IrSi (Pnma), MnP-type structure, axes b < a < c, in shear on (100) along [010], other stresses relaxed by DFT-r2SCAN => G (small strain) 103 GPa
Ir(Me-amd)(CO)2* → Ir(CH3NC(CH3)NCH2)(CO)2* + H* on Ir(111) with 15.5 Zn nm⁻² preadsorbed, 1.61 nm² cell, Me-amd: N,N'-dimethylacetamidinate by r²SCAN+rVV10//rev-vdW-DF2 (remark: the same calculation in rev-vdW-DF2 missed its lab check on clean surfaces' barriers) => activation barrier relative to the adsorbed reactant 1.61 eV, apparent activation barrier, referenced to the gas-phase reactant -0.16 eV, ETS(covered) − ETS(clean), both relative to the gas phase 3.40 eV
amorphous indium gallium zinc oxide with an atomic ratio of In:Ga:Zn = 2:1:3, O atom (bonded to 1 In and 2 Ga; 3.89 Å from the defect) at an O vacancy holding one H (charge -1; as H on metal; the missing O was bonded to 3 In and 1 Zn; nearest metals In at 2.0 Å, In at 2.1 Å, Zn at 2.4 Å, Zn at 3.2 Å and Zn at 3.2 Å) by HSE06 on r²SCAN geometries (remark: such values missed their lab check; a learned potential made the glass; it may ionize in a larger cell; metals trap two of the electrons, and in HSE06 such forms are almost never as stable as charge +1; includes a lasting rearrangement of the glass) => ¹⁷O NMR quadrupolar coupling parameter C_Q 5.47 MHz
a-Ga2O3, Ga atom (bonded to 4 O; 3.77 Å from the defect) at an O vacancy (charge +2; the missing O was bonded to 2 Ga; nearest metals Ga at 2.5 Å, Ga at 2.9 Å, Ga at 3.2 Å, Ga at 3.4 Å and Ga at 3.6 Å) by LAK on r²SCAN geometries (remark: such values missed their lab check; a learned potential made the glass; includes a lasting rearrangement of the glass) => quadrupole interaction constant C_Q of the ⁷¹Ga nucleus -18.0 MHz
the aqueous conversion of [Ba(C2H3O2)(H2O)8]⁺ (tricapped trigonal prismatic, singlet, ligand bound by 1 carboxyl O) to [Ba(C2H3O2)(H2O)6]⁺ (dodecahedral, singlet, ligand bound by 2 carboxyl O), balanced by liquid water; ligand, in any protonation state: acetate by LC-ωPBE-D3(BJ)/SMD//B3LYP-D4 with no outer waters (remark: not checked against measurements) => standard free energy change ΔG° at 25 °C -20.8 kJ mol⁻¹
diamond-cubic Ge, substitutional aluminum atom next to lithium in an interstitial position, at the measured lattice, charge 0, C3v symmetry, local vibrational mode: the 3rd highest of 4, 2-fold degenerate by DFT-r2SCAN => fraction of the mode's kinetic energy localized on the defect's Al atom 0.61, mode KE fraction on one Ge at 2.48 Å from defect Al (max. of 3 values) 0.08, fraction of the mode's kinetic energy on a Ge atom 2.48 Å from the defect's Al atom (2nd largest fraction among 3 such atoms) 0.08, kinetic energy fraction of the mode localised on the 3rd largest contributor of the 3 Ge neighbours at 2.48 Å from the defect Al 0.08, fraction of the mode's kinetic energy localized on the defect's Li atom 0.05, mode KE fraction on one Ge at 2.55 Å from defect Li (higher of 2 values) 0.02
ferroelectric Ta2Bi2SrO9, ruthenium substituting for bismuth by DFT-r2SCAN => shortest Ru–O separation, defect charge +5 1.68 Å, displacement of Ru from the lattice site in charge state +5 0.65 Å, shortest Ru–O separation, defect charge +4 1.67 Å, displacement of Ru from the lattice site in charge state +4 0.63 Å, shortest Ru–O separation, defect charge +2 1.82 Å, displacement of Ru from the lattice site in charge state +2 0.53 Å
AlCpCl2 adsorbed on Al/Cu-terminated θ-CuAl2(101) by optB88-vdW//rev-vdW-DF2 (remark: the same calculation in rev-vdW-DF2 missed its lab check on binding energies) => harmonic Gibbs free energy of adsorption at 10 Pa and 200 °C -0.44 eV, harmonic Gibbs free energy of adsorption at 10 Pa and 300 °C -0.18 eV, harmonic Gibbs free energy of adsorption at 10 Pa and 400 °C 0.08 eV
otherwise H-covered 4H-SiC(0001), reaction PH3(g) → PH2* + H* (dissociative adsorption) at two neighbouring top atoms (bare Si and bare Si), 0.98 nm² cell by r²SCAN+rVV10 (remark: not checked against measurements; its electronic state is in doubt) => adsorption energy before reaction (negative if bound) -1.01 eV, ΔE_rxn from the separated reactants to the product -3.25 eV
C (#227), substitutional chromium atom, charge state +1, 1 unpaired electron by DFT-r2SCAN (remark: rough, as its electronic state depends on the k-points) => Cr–C distance to the 4 nearest C neighbors 1.78 Å
the reaction SiH3Cl* → SiH3* + Cl* on Ni/Si-terminated NiSi(111) precovered with 1.9 dmap per nm², 1.54 nm² cell, dmap: 1-dimethylamino-2-propoxide by harmonic transition-state theory on r²SCAN+rVV10//rev-vdW-DF2 (remark: the same calculation in rev-vdW-DF2 missed its lab check on clean surfaces' barriers; the layer has a lower arrangement that the search missed; the barrier may be too low, as DFT didn't follow the whole path) => 200 °C forward rate constant, log10(k/s⁻¹) 11.2, 300 °C forward rate constant, log10(k/s⁻¹) 11.4, 400 °C forward rate constant, log10(k/s⁻¹) 11.5, log10 of the site-normalized backward rate constant in s⁻¹ at unit coverages, 300 °C 1.3, decadic logarithm of the reactive sticking coefficient at 300 °C in the absence of blocking by the layer 0.0
m-ZrO2, titanium substituting for zirconium next to an oxygen-site vacancy, charge +1, spin 1/2, on the O site with 3 Zr at a mean 2.09 Å, about C1 symmetry, nucleus: O with 1 Ti at 2.12 Å and 3 Zr at 2.14 to 2.25 Å, 2.12 Å from the atom with the most spin by PBEsol on HSE06 geometries => ¹⁷O isotropic hyperfine coupling constant -3.34 MHz, ¹⁷O anisotropic hfi parameter (A∥ − a)/2 -2.66 MHz, ¹⁷O quadrupolar coupling constant CQ 0.27 MHz, ∫(ρ↑ − ρ↓) dV over the atom's Voronoi cell 0.016 electrons
hydroxylated α-Al2O3(0001) with 15.3 bridging OH/nm², reaction O-AlEt2* + H2O2 → O-AlEt(OEt)* + H2O (oxidant's insertion; following O-H* + AlEt3 → O-AlEt2* + C2H6; the grafted Al is bonded to one O and one OH of the surface), surface cell area 1.37 nm² by RPBE//r²SCAN+rVV10 (remark: not checked against measurements) => surface reaction barrier from the adsorbed reactant, E_act 0.62 eV, ETS relative to separated reactants 0.33 eV, reverse barrier from the adsorbed products 4.49 eV, overall activation energy, largest rise from any state to a later one, with desorption included 0.62 eV
SnO (P4/nmm), cleavage on the (001) plane, litharge structure, cut between atomic planes 2.48 Å apart, with Sn outermost on both sides by optB88-vdW on rescaled r²SCAN+rVV10 geometries (remark: not checked against measurements) => relaxed cleavage energy (sum over both faces, 1×1 cell) 0.442 J/m², sum of the unrelaxed surface energies of the two cleavage faces (γ1 + γ2) 0.428 J/m², maximum of the rigid traction-separation curve, estimated at the opening of the r2SCAN+rVV10 maximum 1.62 GPa
otherwise clean AlSb(110), reaction Cl* + H* → HCl(g) (recombinative desorption) at two bonded surface atoms (Al-Cl and Sb-H), 1.61 nm² cell by rev-vdW-DF2//r²SCAN+rVV10 (remark: not checked against measurements) => reaction energy to the separated products 1.51 eV, reaction energy ΔE before by-product desorption, products adsorbed 1.21 eV, product desorption energy 0.30 eV
α-GeSe (#62), tantalum substituting for germanium by DD-RSH-CAM (remark: spin-orbit coupling matters here, and is left out; less sure for a partly filled d or f shell; a charge may not be stable) => E(2+/3+) - E_VBM 0.25 eV, E(1+/2+) - E_VBM 0.40 eV
Br-covered Si(001)-2×1, neutral S atom on Si's site, 2.36 nm² cell by rev-vdW-DF2//r²SCAN+rVV10 (remark: r2SCAN+rVV10 missed its lab check; includes a rearrangement of the surface) => E(layer 3, under a dimer row) − E(layer 9) -0.25 eV
Zn2SnO4 (P4122), with 25% of Sn replaced by W (3.1 × 10^21 cm^-3), periodic dopants in charge state q = 0, undoped lattice parameters from r2SCAN, w/o SOC by LAK on r²SCAN geometries (remark: the same calculation in HSE06 missed its lab check; dopant states pin the Fermi level, so the carrier count is an estimate) => BM shift (undoped host, RBA, same electron density n) 0.217 eV, optical effective mass of the undoped host in the rigid-band approximation at the same electron concentration 0.286 mₑ, ħω_p (unscreened, undoped host in the RBA, equal electron density) 0.545 eV
zinc-blende ZnS, nitrogen substituting for sulfur, overall spin moment 0 μB when the defect charge is +1, 1 μB when it is 0 by DFT-r2SCAN (remark: it has rearranged away from the named sites; one charge would lose its carrier to a band; this method missed its lab check) => E(0/1+) - E_VBM -0.54 eV, donor ionization energy (0/1+) 3.25 eV
amorphous GaZnO_x (Ga/Zn = 5/1), O atom (bonded to 3 Ga; 3.23 Å from the defect) at an O vacancy (charge 0; the missing O was bonded to 3 Ga; nearest metals Ga at 1.6 Å, Ga at 1.6 Å, Ga at 2.9 Å, Zn at 3.7 Å and Ga at 3.7 Å) by DFT-r2SCAN (remark: such values missed their lab check; a learned potential made the glass) => ¹⁷O NMR quadrupolar coupling parameter C_Q 5.69 MHz, quadrupole asymmetry parameter η 0.36
a single Ni adatom at an A step (with a square microfacet) of Cu(111) by transition-state theory on PBEsol with r²SCAN+rVV10's prefactor (remark: the same calculation in r2SCAN+rVV10 missed its lab check on barriers) => step-edge diffusion hop rate per path along the lower side of the step at 25 °C 42000 s⁻¹, step-edge diffusion hop rate per path along the lower side of the step at 100 °C 1.7e+06 s⁻¹, step-edge diffusion hop rate per path along the lower side of the step at 250 °C 1.2e+08 s⁻¹, step-edge diffusion hop rate per path along the lower side of the step at 400 °C 1.2e+09 s⁻¹
HCN* dissociation to CH* + N* over N-precovered (12.1 nm⁻²), Si-terminated tetragonal WSi2(112), 1.24 nm² surface supercell by harmonic transition-state theory on optB88-vdW//rev-vdW-DF2 (remark: the same calculation in rev-vdW-DF2 missed its lab check on clean surfaces' barriers; the surface itself rearranges; the layer rearranges into a lower form than its reference; the layer has a lower arrangement that the search missed; the barrier may be too high, as the path starts above the reactants' lowest state; the saddle has no imaginary mode on a rigid slab; counts from the reactant's rearranged layer; the top may be too high, as its layer is in a higher form than the reactant's; may include a further rebuilding of the surface; a lower path, on which other bonds change too, may exist; the barrier may be too low, as DFT didn't follow the whole path) => 200 °C forward rate constant, log10(k/s⁻¹) -5.9, 300 °C forward rate constant, log10(k/s⁻¹) -2.6, 400 °C forward rate constant, log10(k/s⁻¹) -0.3
aqueous cleavage of the Si-Si bond of SiF3-SiH2CH3 (a cluster model of carbon-doped silicon) by HF, with 3 extra explicit water molecules and 1 M etchant, via an associative route by ωB97M-V/SMD//B3LYP-D4 (remark: this method missed its lab check) => electronic energy change on forming the reactant complex from the isolated reactants -24.6 kJ mol⁻¹, electronic energy of the first transition structure (Si–F formation accompanied by H transfer) measured from the reactants at infinite separation -18.8 kJ mol⁻¹, ΔE_elec of the intermediate (adduct) vs. separated reactants -46.6 kJ mol⁻¹, ZPE-uncorrected electronic energy of TS2 relative to separated reactants, Si-Si breaking plus 2 H transfers 80.7 kJ mol⁻¹, ΔEel(separated reactants → product complex) -155.6 kJ mol⁻¹
CoCp2 adsorbed on bare GaAs(110), molecular adsorption, coverage 0.74 nm⁻² by r²SCAN+rVV10 => slab deformation energy 0.22 eV, deformation energy of the adsorbate 0.21 eV, adsorbate-surface interaction energy relative to the deformed fragments -1.46 eV, non-local van der Waals contribution to the adsorption energy -0.44 eV
breaking of the P–O linkage by H3PO4 in water for phosphosilicate glass modeled as the PO(OH)2-OPO(OH)2 cluster, with 3 extra explicit water molecules and 1 M etchant, via an associative route by LC-ωPBE-D3(BJ)/SMD//B3LYP-D4 (remark: this method missed its lab check; the change with temperature is unreliable) => log10 of the pseudo-first-order Eyring rate constant per bond in s⁻¹ at 80 °C and 1 mol/L etchant -3.1, log10 of the pseudo-first-order Eyring rate constant per bond in s⁻¹ at 160 °C and 1 mol/L etchant -0.3
α-cristobalite SiO2(101) with an F coverage of 4.9 nm⁻², etch step (*O)SiF3 + Cl(g) → *O• + SiClF3(g) (Cl• breaking the last Si-O back bond, from the Si side; once the site has reacted with 2 HF), surface unit cell of 1.63 nm² by r²SCAN+rVV10 (remark: this method missed its lab check on barriers; semilocal DFT tends to lower or remove radicals' barriers; without the halogen atom's spin-orbit coupling) => transition state energy with respect to the separated reactants 1.12 eV
the gas-phase abstraction Ga(C2H5)3 + NH2 → Ga(C2H4)(C2H5)2 + NH3 by ωB97X-D3(BJ) => activation entropy ΔS‡ at 298 K and 1 bar for the doublet pathway from isolated reactants -165.9 J/(mol K), ΔZPE‡ (doublet, relative to separated reactants) 3.9 kJ mol⁻¹
precursor complex in the gas-phase ligand metathesis of RuCl2(CO)3 with Al(CH3)3 giving Ru(CH3)Cl(CO)3 and Al(CH3)2Cl, calculated as a singlet by ωB97M-V//ωB97X-D3(BJ) (remark: not checked against measurements) => enthalpy at 298 K with respect to the infinitely separated reactants -54.7 kJ mol⁻¹
initially bare monoclinic HfO2(-111), then modified (O replaced by 2 Cl: 5.3 per nm²), recoil ejection of HfCl2 from the surface, kick along the outward normal to the group HfCl2 as a whole with ligands that it shared with its neighbours, which has 4 Hf-O and 2 Cl-Hf bonds to the surface and whose Hf lies 5.73 Å below the highest atom, 1.31 nm² cell at 0 K, one trajectory after a recoil of 19.99 eV by r²SCAN molecular dynamics (remark: may be off, as the trajectory didn't conserve energy well) => potential energy change at 131.86 fs 10.91 eV, potential energy change at 165.13 fs 12.48 eV, potential energy change at 204.48 fs 13.76 eV, potential energy change at 243.48 fs 13.79 eV, potential energy change at 282.48 fs 13.35 eV, potential energy change at 321.48 fs 13.97 eV
near-interface O vacancy with incorporated F in the Si4O5N2/Si(001) stack, 1.5 Å into the a-Si4O5N2 from interface 1 by DFT-r2SCAN (remark: one site in one model; the passivant doesn't stay bonded at the defect; its rebonding leaves an atom further out short of a bond; not checked against measurements) => F binding energy at fixed charge state q = 0 (free-atom reference, positive = bound) 4.06 eV
single adatom of Cu on Ta(110) with one quarter of its top-layer sites taken by Cr by transition-state theory on PBEsol (remark: not checked against measurements; the search for paths was incomplete; a saddle lies slightly off the traced path; the added element's arrangement is assumed; the prefactor is assumed, and may be tenfold off) => rate constant kex(25 °C) per path for exchange with a surface atom 1.7e-07 s⁻¹, rate constant kex(100 °C) per path for exchange with a surface atom 0.0012 s⁻¹, rate constant kex(250 °C) per path for exchange with a surface atom 27 s⁻¹, rate constant kex(400 °C) per path for exchange with a surface atom 7100 s⁻¹
(2×2)-O/Ru(0001) (0.25 ML, hcp hollow), C atom (bonded to 3 H and C; one of 6 alike) of intact adsorbed SiH2(NHtBu)2, coverage = 0.57/nm2 by RPBE ΔSCF on r²SCAN+rVV10 geometries (remark: not checked against measurements; at best metastable, as a reacted form is lower) => core-level C 1s binding-energy shift (relative to C bonded to 3 H and C in gaseous SiH2(NHtBu)2, after adding the adsorbate-free surface's work function) -0.68 eV